Calculated properties

v2-sregTM run on Ca2La2Ir (space group P2/m), Ag substituting for Ir, 1 in 6 finished: density of states within about 0.4 eV of the Fermi level = 1.093 states/eV per atom
r2SCAN run on La2Pt3AgSi4 (space group P-4m2), neutral Si vacancy (site 2 of 3), 40-atom cell, from the pure elements finished: defect formation energy = 1.81 eV
PBEsol run on orthorhombic IrB(010) (space group Pnma), 3.8 Å thick layer finished: density of states within about 0.4 eV of the Fermi level = 0.393 states/eV per atom
mBEEF run on cubic TcCaF6(110) (space group Fm-3m), 8.8 Å thick layer finished: work function = 5.48 eV
HSE06 run on orthorhombic CsPbCl3 (space group Pnma), Al substituting for Pb, 25% Al finished: theoretical gap between filled and empty levels = 0.000 eV
PBEsol run on Y2VIr3 (space group R-3m), neutral Ir vacancy, 24-atom cell, from the pure elements finished: defect formation energy = 3.26 eV
HSE12 run on Sr2AgZn (space group P4/mmm), (110) surface, 8.2 Å film finished: work function = 2.69 eV
HSEsol run on orthorhombic CN(010) (space group Pnnm), 7.9 Å thick layer (remark: doubtful) finished: work function = 4.29 eV
r2SCAN run on monoclinic Zn5MgO6 (space group P2), neutral Zn monovacancy (site 3 of 3), 24-atom simulation cell, with respect to the elemental phases finished: defect formation energy = 6.02 eV
PBEsol run on Fe3Pd2 (space group P4/mmm), Pt substituting for Pd (site 2 of 2), 25% Pt finished: density of states within about 0.4 eV of the Fermi level = 0.869 states/eV per atom, spin polarisation near the Fermi level = -36.51 %, net spin moment of the cell = 17.77 μB, largest spin moment on one atom = 2.957 μB
rVV10 run on monoclinic ordered SiS1.5Se0.5 (space group Cm) finished: energy of formation = -0.64 eV per atom
PET-OMAD-S (machine-learned potential) run on MgY2AlN (space group P4/mmm), neutral Mg-on-Al antisite, 40-atom cell, from the pure elements finished: defect formation energy = 1.13 eV